First-principles data

Task: estimate the r2SCAN meta-GGA result for TiK₄O₄ [#114].
Answer: mass density 2.71 g/cm3 and cohesion energy 4.40 eV atom⁻¹

Q: What does r2SCAN+rVV10 give for CaGeP₂ [#122]?
A: The mass density is 3.20 g/cm3, the energy relative to competing phases is 95 meV per atom and the cohesion energy is 3.98 eV atom⁻¹.

Task: estimate the r2SCAN meta-GGA result for W₃SiN₆ [#4].
Answer: mass density 10.20 g/cm3, energy relative to competing phases 47 meV per atom and cohesion energy 6.42 eV atom⁻¹

Task: estimate the r2SCAN meta-GGA result for NbCoSr₃N₄ [#2].
Answer: mass density 4.40 g/cm3, energy relative to competing phases 137 meV per atom and cohesion energy 4.89 eV atom⁻¹

Q: What does DFT (PBEsol) give for AlRu₃Cr₂ [#164]?
A: The mass density is 9.37 g/cm3, the energy relative to competing phases is 103 meV per atom and the density of states at the Fermi energy is 1.16 per eV per atom.

Task: estimate the r2SCAN meta-GGA result for BaSiBi [#1].
Answer: mass density 5.74 g/cm3, energy relative to competing phases 132 meV per atom, cohesion energy 3.59 eV atom⁻¹ and density of states at the Fermi energy 0.15 per eV per atom

Q: What does r2SCAN+U give for NiCu₂O₃ [#12]?
A: The mass density is 6.65 g/cm3 and the energy relative to competing phases is 66 meV per atom.

Q: What does r2SCAN meta-GGA give for IrAu₃OF₄ [#2]?
A: The mass density is 10.53 g/cm3, the energy relative to competing phases is 25 meV per atom, the cohesion energy is 3.58 eV atom⁻¹ and the density of states at the Fermi energy is 0.20 per eV per atom.

Q: What does r2SCAN meta-GGA give for FeYSr₃N₄ [#11]?
A: The mass density is 4.73 g/cm3, the energy relative to competing phases is 49 meV per atom, the cohesion energy is 4.72 eV atom⁻¹ and the density of states at the Fermi energy is 0.05 per eV per atom.

Task: estimate the r2SCAN+rVV10 result for SnMg₂PBr₃ [#164].
Answer: mass density 4.20 g/cm3, energy relative to competing phases 46 meV per atom, cohesion energy 3.33 eV atom⁻¹ and density of states at the Fermi energy 0.08 per eV per atom

Task: estimate the r2SCAN+rVV10 result for VSr₂O₄F [#2].
Answer: mass density 4.25 g/cm3, energy relative to competing phases 39 meV per atom and cohesion energy 5.99 eV atom⁻¹

Task: estimate the r2SCAN+U result for Ni₃GeO₅ [#166].
Answer: mass density 6.15 g/cm3 and energy relative to competing phases -2 meV per atom

Q: What does r2SCAN meta-GGA give for Na12Co5Sn31 [C2]?
A: The mass density is 5.28 g/cm3, the energy relative to competing phases is 125 meV per atom, the cohesion energy is 2.89 eV atom⁻¹ and the density of states at the Fermi energy is 0.16 per eV per atom.

Q: What does r2SCAN+rVV10 give for In2GeSe2 [P21/m]?
A: The mass density is 5.21 g/cm3, the energy relative to competing phases is 54 meV per atom and the cohesion energy is 3.42 eV atom⁻¹.

Q: What does r2SCAN meta-GGA give for VMg₅O₆ [#12]?
A: The mass density is 3.94 g/cm3, the energy relative to competing phases is 21 meV per atom and the cohesion energy is 5.36 eV atom⁻¹.

Task: estimate the r2SCAN meta-GGA result for SrMg4O5 [Cmc21].
Answer: mass density 3.83 g/cm3, energy relative to competing phases 72 meV per atom and cohesion energy 5.19 eV atom⁻¹

Task: estimate the r2SCAN+rVV10 result for InCuGe₂P₄ [#164].
Answer: mass density 4.31 g/cm3, energy relative to competing phases 310 meV per atom, cohesion energy 3.52 eV atom⁻¹ and density of states at the Fermi energy 0.48 per eV per atom

Q: What does r2SCAN+rVV10 give for ZnCr2ZrSe6 [P-3m1]?
A: The mass density is 5.67 g/cm3, the energy relative to competing phases is 112 meV per atom and the cohesion energy is 4.10 eV atom⁻¹.

Task: estimate the r2SCAN meta-GGA result for V2Sn [I4/mmm].
Answer: mass density 7.43 g/cm3 and cohesion energy 4.37 eV atom⁻¹

Q: What does r2SCAN meta-GGA give for InSc₂N₂ [#59]?
A: The mass density is 5.30 g/cm3, the energy relative to competing phases is 31 meV per atom, the cohesion energy is 5.72 eV atom⁻¹ and the density of states at the Fermi energy is 0.13 per eV per atom.

Task: estimate the r2SCAN+rVV10 result for Pb₂OI₂ [#12].
Answer: mass density 6.74 g/cm3, energy relative to competing phases 40 meV per atom and cohesion energy 3.35 eV atom⁻¹

Task: estimate the r2SCAN meta-GGA result for orthorhombic CoTe₂.
Answer: mass density 7.77 g/cm3, energy relative to competing phases -34 meV per atom, cohesion energy 3.26 eV atom⁻¹ and density of states at the Fermi energy 0.25 per eV per atom
As measured, CoTe2 (Pnnm) has a density of 8 g/cm³ (marcasite, from X-ray cell) and a cohesive energy of 3.1 eV per atom (marcasite, atomization enthalpy at 298 K, emf cell).

Task: estimate the r2SCAN+rVV10 result for SnTeS₄ [#10].
Answer: mass density 4.33 g/cm3, energy relative to competing phases 57 meV per atom and cohesion energy 3.25 eV atom⁻¹

Q: What does r2SCAN meta-GGA give for ZnSrO [#129]?
A: The mass density is 5.69 g/cm3, the energy relative to competing phases is 46 meV per atom, the cohesion energy is 3.98 eV atom⁻¹ and the density of states at the Fermi energy is 0.11 per eV per atom.

Q: What does r2SCAN meta-GGA give for GaLaCa₂S₅ [#62]?
A: The mass density is 3.60 g/cm3, the energy relative to competing phases is 26 meV per atom and the cohesion energy is 4.87 eV atom⁻¹.

Task: estimate the r2SCAN meta-GGA result for Cd2NiO2(OH)2 [R-3m].
Answer: mass density 6.32 g/cm3, energy relative to competing phases 82 meV per atom and cohesion energy 3.64 eV atom⁻¹

Task: estimate the r2SCAN meta-GGA result for TiAlScSrO₆ [#146].
Answer: mass density 4.65 g/cm3, energy relative to competing phases 98 meV per atom and cohesion energy 6.53 eV atom⁻¹

Q: What does r2SCAN+rVV10 give for δ-FeSe?
A: The mass density is 6.38 g/cm3, the cohesion energy is 4.07 eV atom⁻¹ and the density of states at the Fermi energy is 0.476 per eV per atom.
In the lab, it shows a density of 6.7 g/cm³ (hexagonal, 298 K). In the lab, FeSe (P4/nmm) shows a cohesive energy of 707 kJ/mol (heats of formation).

Task: estimate the r2SCAN+rVV10 result for InSb [#136].
Answer: mass density 5.36 g/cm3, energy relative to competing phases 79 meV per atom and cohesion energy 2.84 eV atom⁻¹
Experimentally, InSb (F-43m) has a density of 5.775 g/cm³ (298 K) and a cohesive energy of 523 kJ/mol (298 K, enthalpy of atomization at 25 C).

Task: estimate the r2SCAN meta-GGA result for CoMn₂Y [#13].
Answer: mass density 6.33 g/cm3, energy relative to competing phases 95 meV per atom, cohesion energy 3.90 eV atom⁻¹ and density of states at the Fermi energy 0.73 per eV per atom

Q: What does r2SCAN+rVV10 give for Mg3BiAs2P [P3m1]?
A: The mass density is 4.38 g/cm3, the energy relative to competing phases is 181 meV per atom, the cohesion energy is 2.93 eV atom⁻¹ and the density of states at the Fermi energy is 0.10 per eV per atom.

Q: What does SCAN give for MoLa₂O₆ [#165]?
A: The mass density is 6.97 g/cm3.